Computed values

[mBEEF] V3Sr4O10 [I4/mmm, tetragonal] (remark: not the ground state; doubtful: it includes the strain energy of another functional's geometry): formation energy per atom = -3.02 eV atom⁻¹
[DFT (PBEsol)] Zn2LaSrSi2 [C2/c, monoclinic]: formation energy per atom = -0.54 eV atom⁻¹
[r2SCAN meta-GGA] Sr4SnS5 [I4/m]: formation energy per atom = -2.05 eV atom⁻¹
[TM] SbTlF6 [R-3, rhombohedral] (remark: doubtful: it includes the strain energy of another functional's geometry): formation energy per atom = -2.34 eV atom⁻¹
[PET-OMAD-S+D3(BJ) (machine-learned potential)] AlHg2CuTe4 [Pmn21, orthorhombic]: formation energy per atom = -0.11 eV atom⁻¹
[SCAN] Sr2HfSbO6 [P21/c] (remark: doubtful: it includes the strain energy of another functional's geometry): formation energy per atom = -2.93 eV atom⁻¹
[PET-OMAD-S (machine-learned potential)] Al2Li5Ca2 [P4/mmm, tetragonal]: formation energy per atom = 0.01 eV atom⁻¹
[DFT (PBEsol)] PdLaAs [I41md, tetragonal]: formation energy per atom = -1.22 eV atom⁻¹
[MACE-MPA-0 (machine-learned potential)] NpTe [Pm-3m]: formation energy per atom = -0.58 eV atom⁻¹
[DFT-LDA] Ti2V2CN3 [Cmmm] (remark: doubtful: it includes the strain energy of another functional's geometry): formation energy per atom = -1.76 eV atom⁻¹
[PET-MAD-S 1.6 (machine-learned potential)] Cd5ZnS4TeSe [Pm]: formation energy per atom = -0.77 eV atom⁻¹
[rVV10] Ni7Hf [P-6m2, hexagonal] (remark: doubtful: it includes the strain energy of another functional's geometry): formation energy per atom = -0.15 eV atom⁻¹
[MS-B86bl] ZrHf2O [Cc, monoclinic]: formation energy per atom = -1.33 eV atom⁻¹
[r²SCAN+rVV10] MoMn2SeTe5 [Cm, monoclinic] (remark: doubtful): formation energy per atom = -0.28 eV atom⁻¹
[DFT (PBEsol)] ZnPtY2O6 [R-3, rhombohedral]: formation energy per atom = -2.28 eV atom⁻¹
[DFT (PBEsol)] In3ZnHf4 [I4/mmm, tetragonal]: formation energy per atom = -0.22 eV atom⁻¹